{"compound": "calcium nickel gallium silicide (Ca₂Ni₃GaSi₄)", "space_group": "C222", "system": "palladium on the nickel site (4-fold site), 1/9 substitution", "method": "r2SCAN", "DOS within ~0.4 eV of EF [states/eV per atom]": 0.365}
{"compound": "intermetallic La₃Co₂Sn₇", "space_group": "P2/m", "system": "neutral oxygen at an interstitial site, calculated in a cell of 24 atoms", "method": "LDA", "DOS within ~0.4 eV of EF [states/eV per atom]": 0.591}
{"compound": "niobium tungsten silicide (NbW₃Si₈)", "space_group": "P4/mmm", "system": "neutral missing tungsten atom (site 2 of 2), calculated in a cell of 48 atoms", "method": "PBEsol", "DOS within ~0.4 eV of EF [states/eV per atom]": 0.237}
{"compound": "intermetallic MgSc₂Pd₄Sn", "space_group": "R3̄m", "system": "neutral missing tin atom, calculated in a cell of 32 atoms", "method": "GAM", "DOS within ~0.4 eV of EF [states/eV per atom]": 0.555}
{"compound": "cobalt aluminum silicide (Co₂AlSi₂)", "space_group": "P3̄m1", "method": "MS-B86bl", "DOS within ~0.4 eV of EF [states/eV per atom]": 0.325}
{"compound": "ruthenium germanide (Ru₃Ge₇)", "space_group": "Im3̄m", "system": "neutral missing ruthenium atom, calculated in a cell of 40 atoms", "method": "PBEsol", "DOS within ~0.4 eV of EF [states/eV per atom]": 0.321}
{"compound": "intermetallic MgAu₅Al", "space_group": "P4/mmm", "system": "neutral missing gold atom (11-fold site), calculated in a cell of 28 atoms", "method": "rev-vdW-DF2", "DOS within ~0.4 eV of EF [states/eV per atom]": 0.305}
{"compound": "L12 MnPt₃", "space_group": "Pm3̄m", "system": "niobium on the platinum site, 1/24 substitution", "method": "HSE06", "DOS within ~0.4 eV of EF [states/eV per atom]": 0.432, "degree of spin polarisation around EF [%]": 3.30, "maximum atom-resolved spin moment [μB]": 4.378}
{"compound": "ordered Si₀.₅Ge₀.₂₅Sn₀.₂₅", "space_group": "Pmm2", "system": "neutral missing tin atom (next to 2 Ge and 2 Sn), calculated in a cell of 32 atoms", "method": "vdW-DF3-opt2", "DOS within ~0.4 eV of EF [states/eV per atom]": 0.191}
{"compound": "zirconium platinum germanide (ZrPtGe)", "space_group": "P6₃mc", "system": "tin on the germanium site, 1/12 substitution", "method": "SCAN+rVV10", "DOS within ~0.4 eV of EF [states/eV per atom]": 0.246}
{"compound": "intermetallic NbIr₂Rh", "space_group": "P4/mmm", "system": "neutral carbon at an interstitial site, calculated in a cell of 32 atoms", "method": "mBEEF", "DOS within ~0.4 eV of EF [states/eV per atom]": 0.433}
{"compound": "W3Ti5Si8", "space_group": "Pmm2", "method": "BEEF-vdW", "DOS within ~0.4 eV of EF [states/eV per atom]": 0.564}
{"compound": "Hf2Pt3Se5Te5", "space_group": "Cm", "system": "As substituting for Se (site 1 of 5), 1 in 10", "method": "r2SCAN+D3(BJ)", "DOS within ~0.4 eV of EF [states/eV per atom]": 0.166}
{"compound": "intermetallic Ir₃Co₄Ag", "space_group": "P2/m", "system": "manganese on the cobalt site (site 1 of 3), 1/16 substitution", "method": "PBEsol", "DOS within ~0.4 eV of EF [states/eV per atom]": 1.253, "degree of spin polarisation around EF [%]": -25.34, "net spin magnetic moment per cell [μB]": 31.57, "maximum atom-resolved spin moment [μB]": 3.114}
{"compound": "rock-salt CdSe", "system": "gadolinium on the cadmium site, 1/16 substitution", "method": "PBEsol", "DOS within ~0.4 eV of EF [states/eV per atom]": 0.163, "degree of spin polarisation around EF [%]": -59.09, "net spin magnetic moment per cell [μB]": 7.007, "maximum atom-resolved spin moment [μB]": 6.866}
{"compound": "intermetallic Y₄Bi₃", "space_group": "I4̄3d", "system": "neutral native bismuth interstitial, calculated in a cell of 28 atoms", "method": "PBEsol", "DOS within ~0.4 eV of EF [states/eV per atom]": 0.795}
{"compound": "intermetallic Sc₂ZnGa", "space_group": "P4/mmm", "system": "lead on the gallium site, 1/8 substitution", "method": "HSE06", "DOS within ~0.4 eV of EF [states/eV per atom]": 0.439}
{"compound": "intermetallic Pt₇Cu", "space_group": "Fm3̄m", "method": "AM05", "DOS within ~0.4 eV of EF [states/eV per atom]": 1.189}
{"compound": "zirconium vanadium germanide (Zr₂VGe₆)", "space_group": "C222", "method": "r2SCAN+SOC", "DOS within ~0.4 eV of EF [states/eV per atom]": 0.386}
{"compound": "ordered RhZn₂Ge₀.₅Si₀.₅", "space_group": "P6̄m2", "system": "neutral native germanium interstitial, calculated in a cell of 32 atoms", "method": "r2SCAN+SOC", "remark": "doubtful: the average over energy may be far from the value at the Fermi level itself, and can even change the other way", "DOS within ~0.4 eV of EF [states/eV per atom]": 0.228}
{"compound": "magnesium bismuth nitride (Mg₆Bi₂N)", "space_group": "Fm3̄m", "system": "neutral missing magnesium atom, calculated in a cell of 36 atoms", "method": "v2-sregTM", "DOS within ~0.4 eV of EF [states/eV per atom]": 0.197}
{"compound": "intermetallic Fe₃W", "space_group": "Pm3̄m", "method": "PBEsol", "DOS within ~0.4 eV of EF [states/eV per atom]": 1.112, "degree of spin polarisation around EF [%]": -30.14, "maximum atom-resolved spin moment [μB]": 0.651, "magneto-crystalline anisotropy energy per atom (positive values indicate an easy axis) [meV per atom]": 0.000, "magnetocrystalline anisotropy energy density (positive for an easy axis) [MJ/m³]": 0.000, "mL (most magnetic element) [μB]": 0.030}
{"compound": "ordered NbMo₀.₅W₀.₅S₃Se", "space_group": "P1", "method": "r2SCAN+rVV10", "DOS within ~0.4 eV of EF [states/eV per atom]": 0.415}
{"compound": "BaPt3", "space_group": "C2/m", "method": "r2SCAN", "DOS within ~0.4 eV of EF [states/eV per atom]": 0.531}
{"compound": "intermetallic CaMg₈Rh₄", "space_group": "C2/m", "system": "neutral missing rhodium atom, calculated in a cell of 26 atoms", "method": "r2SCAN", "DOS within ~0.4 eV of EF [states/eV per atom]": 0.452}
{"compound": "yttrium palladium phosphide (YPd₄P₂)", "space_group": "P4₂/mnm", "system": "neutral missing palladium atom, calculated in a cell of 28 atoms", "method": "r2SCAN", "DOS within ~0.4 eV of EF [states/eV per atom]": 0.563}
{"compound": "niobium tungsten chromium nitride (Nb₄WCr₃N₄)", "space_group": "Amm2", "method": "HSE06", "DOS within ~0.4 eV of EF [states/eV per atom]": 0.280}
{"compound": "zirconium niobium silicide (Zr₂NbSi₂)", "space_group": "P4/mbm", "system": "tungsten on the niobium site, 1/6 substitution", "method": "r2SCAN", "DOS within ~0.4 eV of EF [states/eV per atom]": 0.418}
{"compound": "intermetallic Sc₂RhGa₈", "space_group": "P4/mmm", "method": "HSE06", "DOS within ~0.4 eV of EF [states/eV per atom]": 0.267}
{"compound": "intermetallic Pt₉CuSn₂", "space_group": "P4/mmm", "system": "gold on the platinum site (site 4 of 4), 1/18 substitution", "method": "PBEsol", "DOS within ~0.4 eV of EF [states/eV per atom]": 0.710}
{"compound": "cobalt germanide (Co₂Ge)", "space_group": "Pnma", "method": "r2SCAN", "DOS within ~0.4 eV of EF [states/eV per atom]": 0.771, "degree of spin polarisation around EF [%]": -43.89, "maximum atom-resolved spin moment [μB]": 1.177}
{"compound": "intermetallic CoCu", "space_group": "P3m1", "method": "LDA", "DOS within ~0.4 eV of EF [states/eV per atom]": 0.917, "degree of spin polarisation around EF [%]": -42.84, "maximum atom-resolved spin moment [μB]": 1.479}